- MgO (magnesium monoxide) (space group Fm-3m), Sc–Al defect pair (Sc_Mg–Al_Mg): DFT-HSE06 E_bind (energy cost of separating the pair) for p-type limit, EF = Ev -0.45 eV, E_bind (energy cost of separating the pair) for EF = Ev + Eg/2 -0.45 eV, E_bind (energy cost of separating the pair) for n-type limit, EF = Ec 0.05 eV, E_bind (energy cost of separating the pair) for neutral pair from neutral constituents 0.05 eV
- alpha-quartz silicon(IV) oxide, Sn–Ge defect pair (Sn_Si–Ge_Si): DFT-r2SCAN (remark: the host may rearrange around Ge_Si–Sn_Si(-2); a lower state of Ge_Si–Sn_Si(-2) may be missing) E_bind (energy cost of separating the pair) for (Ge_Si-Sn_Si)^-2 from Ge_Si^-1 + Sn_Si^-1 0.80 eV
- cubic diindium trioxide, Ge–C defect pair (Ge_In–C_O): DFT-HSE06 (remark: the host may rearrange around C_O–Ge_In(+5); C_O–Ge_In(+5) may not be converged; C_O(+6) may not be converged) E_bind (energy cost of separating the pair) for EF = Ev + Eg/2 -0.45 eV
- ZB gallium monoarsenide, N–N defect pair (N_As–N_As): DFT-HSE06 E_bind (energy cost of separating the pair) for p-type limit, EF = Ev -0.25 eV, E_bind (energy cost of separating the pair) for EF = Ev + Eg/2 -0.25 eV, E_bind (energy cost of separating the pair) for n-type limit, EF = Ec -0.25 eV, E_bind (energy cost of separating the pair) for neutral pair from neutral constituents -0.25 eV